DFT results

PbRuSe4 [Cmmm]; HSE; magnetization M: 0.00 μ_B/atom
CdCu3S4 [P3m1]; PET-OMat-S (machine-learned potential) (remark: without LO-TO splitting); top zone-centre optical mode: 309 cm-1